DFT results

Compound & Case & Method & Remark & Result \\
\hline
amorphous oxide with a metal composition of In:Ga:Zn = 3:1:1 & O atom (bonded to 3 In and 1 Zn; to 3 In without the defect; 3.90 Å from the defect) at interstitial H (charge +1; as a hydroxyl; nearest metals Zn at 2.3 Å, Zn at 2.5 Å, In at 2.6 Å, In at 2.8 Å and In at 2.8 Å) & LAK on r2SCAN geometries & such values missed their lab check; a learned potential made the glass; includes a lasting rearrangement of the glass & quadrupole coupling C_Q of ¹⁷O 2.09 MHz \\
amorphous gallium-zinc oxide (1:2 Ga:Zn) & O atom (bonded to 4 Zn; 3.25 Å from the defect) at an O vacancy (charge +2; the missing O was bonded to 4 Zn; nearest metals Zn at 1.9 Å, Zn at 2.1 Å, Zn at 2.4 Å, Zn at 3.0 Å and Zn at 3.3 Å) & LAK on r2SCAN geometries & such values missed their lab check; a learned potential made the glass & quadrupole coupling C_Q of ¹⁷O 2.33 MHz \\
amorphous In-Ga-Zn oxide (In:Ga:Zn = 1:1:4) & O atom (of a hydroxyl; neighbours Zn at 2.05 Å (which has 4 O), Zn at 2.08 Å (4 O), In at 2.48 Å (5 O); H at 0.968 Å; 0.97 Å from the defect) at an O vacancy holding two H (charge +2; as one H on metal and a hydroxyl; the missing O was bonded to 1 In, 1 Ga and 2 Zn; nearest metals Ga at 1.9 Å, Zn at 2.0 Å, In at 2.6 Å, Ga at 3.3 Å and Zn at 3.5 Å) & HSE06 on r2SCAN geometries & such values missed their lab check; a learned potential made the glass; the structure isn't a minimum in HSE06 & quadrupole coupling C_Q of ¹⁷O -6.57 MHz; field-gradient asymmetry η 0.66 \\
low-density a-InGaZnO4 model with ρ = 5.53 g·cm⁻³ & O atom (bonded to 2 In, 1 Ga and 1 Zn; to 1 In, 1 Ga and 1 Zn without the defect; 3.37 Å from the defect) at an O vacancy with one H 2.2 Å away (charge -1; as H on metal; the missing O was bonded to 2 In and 1 Ga; the metals nearest to the vacant site are In at 1.4 Å, In at 1.9 Å, Ga at 2.9 Å, Zn at 3.0 Å and Ga at 3.1 Å) & DFT-r2SCAN & such values missed their lab check; a learned potential made the glass; it may ionize in a larger cell; metals trap two of the electrons, and in HSE06 such forms are almost never as stable as charge +1 & quadrupole coupling C_Q of ¹⁷O 4.43 MHz; field-gradient asymmetry η 0.74 \\
amorphous Ga-Zn oxide (Ga:Zn = 1:5) & O atom (bonded to 1 Ga and 3 Zn at 1.84 to 2.22 Å), defect-free, quenched sample 6 & r2SCAN with semicore states & such values missed their lab check; a learned potential made the glass & quadrupole coupling C_Q of ¹⁷O 1.47 MHz \\
amorphous In-Ga-Zn oxide (In:Ga:Zn = 5:1:3) & O atom (bonded to 3 In and 1 Zn; 4.00 Å from the defect) at an O vacancy holding one H (charge -1; as H on metal; the missing O was bonded to 4 In; nearest metals In at 1.8 Å, In at 1.9 Å, In at 2.1 Å, In at 2.8 Å and Ga at 3.7 Å) & LAK on r2SCAN geometries & such values missed their lab check; a learned potential made the glass; it may ionize in a larger cell; metals trap two of the electrons, and in HSE06 such forms are almost never as stable as charge +1 & quadrupole coupling C_Q of ¹⁷O 2.12 MHz \\
amorphous Ga-Zn oxide (Ga:Zn = 2:1) & O atom (bonded to 3 Ga; 2.87 Å from the defect) at an O vacancy holding one H (charge +1; as H on metal; the missing O was bonded to 2 Ga and 2 Zn; nearest metals Zn at 1.9 Å, Ga at 1.9 Å, Zn at 2.4 Å, Ga at 2.4 Å and Zn at 3.4 Å) & HSE06 on r2SCAN geometries & such values missed their lab check; a learned potential made the glass & quadrupole coupling C_Q of ¹⁷O 6.14 MHz \\
amorphous indium-gallium oxide (3:1 In:Ga) & O atom (bonded to 4 In at 2.07 to 2.35 Å), pristine, quenched model 7 & LAK on r2SCAN geometries & such values missed their lab check; a learned potential made the glass & quadrupole coupling C_Q of ¹⁷O 1.81 MHz \\
amorphous indium-gallium oxide (1:2 In:Ga) & O atom (bonded to 1 In and 3 Ga; 2.75 Å from the defect) at an O vacancy holding two H (charge +2; as one H on metal and a hydroxyl; the missing O was bonded to 2 In and 1 Ga; nearest metals Ga at 1.9 Å, In at 2.7 Å, Ga at 3.0 Å, Ga at 3.2 Å and In at 3.4 Å) & DFT-r2SCAN & such values missed their lab check; a learned potential made the glass & quadrupole coupling C_Q of ¹⁷O 2.14 MHz; field-gradient asymmetry η 0.69 \\
amorphous Ga-Zn oxide (Ga:Zn = 5:1) & O atom (bonded to 3 Ga; 2.45 Å from the defect) at an O vacancy with one H 4.0 Å away (charge +1; as H on metal; the missing O was bonded to 3 Ga; the metals nearest to the vacant site are Ga at 1.7 Å, Ga at 2.1 Å, Ga at 2.4 Å, Ga at 3.0 Å and Ga at 3.4 Å) & LAK on r2SCAN geometries & such values missed their lab check; a learned potential made the glass; includes a lasting rearrangement of the glass & quadrupole coupling C_Q of ¹⁷O 4.62 MHz \\
amorphous In-Ga-Zn oxide (In:Ga:Zn = 2:3:1) & O atom (bonded to 3 In; 3.91 Å from the defect) at an O vacancy with one H 2.9 Å away (charge -1; as H on metal; the missing O was bonded to 2 In and 2 Ga; the metals nearest to the vacant site are Zn at 0.9 Å, In at 2.2 Å, In at 2.4 Å, Ga at 2.6 Å and Zn at 3.4 Å) & LAK on r2SCAN geometries & such values missed their lab check; a learned potential made the glass; metals trap two of the electrons, and in HSE06 such forms are almost never as stable as charge +1 & quadrupole coupling C_Q of ¹⁷O 4.24 MHz \\
amorphous indium-gallium oxide (1:5 In:Ga) & O atom (bonded to 3 Ga; 3.98 Å from the defect) at an O vacancy holding one H (charge +1; as H on metal; the missing O was bonded to 3 Ga; nearest metals Ga at 1.7 Å, Ga at 2.1 Å, Ga at 2.2 Å, Ga at 3.4 Å and Ga at 3.6 Å) & HSE06 on r2SCAN geometries & such values missed their lab check; a learned potential made the glass; the structure isn't a minimum in HSE06 & quadrupole coupling C_Q of ¹⁷O 6.41 MHz \\
amorphous indium-zinc oxide (5:1 In:Zn) & O atom (bonded to 3 In and 1 Zn; 3.37 Å from the defect) at an O vacancy (charge 0; the missing O was bonded to 2 In and 2 Zn; nearest metals In at 1.6 Å, Zn at 1.9 Å, In at 2.2 Å, Zn at 2.7 Å and In at 3.8 Å) & LAK on r2SCAN geometries & such values missed their lab check; a learned potential made the glass; it may ionize in a larger cell; the sign means little, as η is near 1 & quadrupole coupling C_Q of ¹⁷O 2.72 MHz \\
amorphous In-Ga-Zn oxide (In:Ga:Zn = 2:1:3) & O atom (bonded to 2 In and 1 Zn; 2.81 Å from the defect) at an O vacancy (charge 0; the missing O was bonded to 3 In and 1 Zn; nearest metals In at 1.7 Å, Zn at 1.9 Å, In at 2.5 Å, In at 2.6 Å and In at 3.2 Å) & DFT-r2SCAN & such values missed their lab check; a learned potential made the glass; includes a lasting rearrangement of the glass & quadrupole coupling C_Q of ¹⁷O 5.57 MHz; field-gradient asymmetry η 0.51 \\
amorphous oxide with a metal composition of In:Ga:Zn = 4:1:1 & O atom (bonded to 2 In and 1 Zn; 3.20 Å from the defect) at interstitial H (charge +1; as a hydroxyl; nearest metals In at 2.7 Å, Zn at 2.7 Å, Zn at 2.8 Å, In at 2.8 Å and In at 2.9 Å) & DFT-r2SCAN & such values missed their lab check; a learned potential made the glass & quadrupole coupling C_Q of ¹⁷O 4.34 MHz; field-gradient asymmetry η 0.08 \\
amorphous In-Ga oxide (In:Ga = 2:1) & O atom (bonded to 2 In and 2 Ga; 3.91 Å from the defect) at an O vacancy holding two H (charge +2; as one H on metal and a hydroxyl; the missing O was bonded to 4 In; nearest metals In at 2.1 Å, In at 2.2 Å, In at 2.5 Å, In at 2.6 Å and Ga at 3.6 Å) & DFT-r2SCAN & such values missed their lab check; a learned potential made the glass & quadrupole coupling C_Q of ¹⁷O -2.79 MHz; field-gradient asymmetry η 0.17 \\
amorphous Ga2O3 & O atom (bonded to 3 Ga; 3.76 Å from the defect) at an O vacancy holding one H (charge +1; as H on metal; the missing O was bonded to 3 Ga; nearest metals Ga at 1.8 Å, Ga at 2.2 Å, Ga at 2.3 Å, Ga at 3.1 Å and Ga at 3.6 Å) & DFT-r2SCAN & such values missed their lab check; a learned potential made the glass & quadrupole coupling C_Q of ¹⁷O 5.05 MHz; field-gradient asymmetry η 0.36 \\
amorphous In-Ga-Zn oxide (In:Ga:Zn = 3:2:1) & O atom (bonded to 2 In and 2 Ga; 2.36 Å from the defect) at interstitial H (charge +1; as a hydroxyl; nearest metals Ga at 2.4 Å, In at 2.6 Å, Ga at 2.7 Å, Ga at 2.7 Å and In at 3.2 Å) & HSE06 on r2SCAN geometries & such values missed their lab check; a learned potential made the glass & quadrupole coupling C_Q of ¹⁷O -2.07 MHz \\
amorphous In-Zn oxide (In:Zn = 2:1) & O atom (bonded to 3 In and 1 Zn; 3.68 Å from the defect) at interstitial H (charge -1; as a hydroxyl; nearest metals Zn at 2.5 Å, Zn at 2.6 Å, Zn at 2.6 Å, In at 2.7 Å and In at 2.8 Å) & LAK on r2SCAN geometries & such values missed their lab check; a learned potential made the glass; it may ionize in a larger cell; metals trap two of the electrons, and in HSE06 such forms are almost never as stable as charge +1 & quadrupole coupling C_Q of ¹⁷O -1.87 MHz \\
amorphous oxide with a metal composition of In:Ga:Zn = 1:2:1 & O atom (neighbours Ga at 1.81 Å (which has 4 O), Ga at 1.86 Å (4 O), In at 2.21 Å (4 O); 2.58 Å from the defect) at an O vacancy holding two H (charge 0; as two H on metals; the missing O was bonded to 1 In, 1 Ga and 1 Zn; nearest metals Zn at 1.8 Å, Ga at 2.1 Å, In at 2.6 Å, Ga at 3.1 Å and Ga at 3.2 Å) & HSE06 on r2SCAN geometries & such values missed their lab check; a learned potential made the glass & quadrupole coupling C_Q of ¹⁷O 6.09 MHz; field-gradient asymmetry η 0.52 \\
amorphous gallium-zinc oxide (1:1 Ga:Zn) & O atom (bonded to 2 Ga and 2 Zn; 2.86 Å from the defect) at an O vacancy holding two H (charge +2; as one H on metal and a hydroxyl; the missing O was bonded to 1 Ga and 2 Zn; nearest metals Ga at 1.7 Å, Zn at 2.1 Å, Zn at 2.1 Å, Zn at 2.9 Å and Zn at 3.8 Å) & DFT-r2SCAN & such values missed their lab check; a learned potential made the glass & quadrupole coupling C_Q of ¹⁷O 3.22 MHz; field-gradient asymmetry η 0.24 \\
amorphous oxide with a metal composition of In:Ga:Zn = 1:3:2 & O atom (bonded to 2 In and 1 Ga at 1.78 to 2.13 Å), pristine, quenched model 8 & LAK on r2SCAN geometries & such values missed their lab check; a learned potential made the glass & quadrupole coupling C_Q of ¹⁷O 5.39 MHz \\
amorphous indium-zinc oxide (1:5 In:Zn) & O atom (bonded to 1 In and 3 Zn at 1.98 to 2.13 Å) (the lower in coupling of 2 such), pristine, quenched model 6 & LAK on r2SCAN geometries & such values missed their lab check; a learned potential made the glass; the sign means little, as η is near 1 & quadrupole coupling C_Q of ¹⁷O -0.98 MHz \\
amorphous oxide with a metal composition of In:Ga:Zn = 2:1:2 & O atom (bonded to 1 In and 2 Ga; 3.81 Å from the defect) at interstitial H (charge +1; as a hydroxyl; nearest metals Ga at 2.5 Å, Ga at 2.5 Å, Zn at 2.6 Å, In at 2.7 Å and In at 2.7 Å) & DFT-r2SCAN & such values missed their lab check; a learned potential made the glass; includes a lasting rearrangement of the glass & quadrupole coupling C_Q of ¹⁷O 4.63 MHz; field-gradient asymmetry η 0.78 \\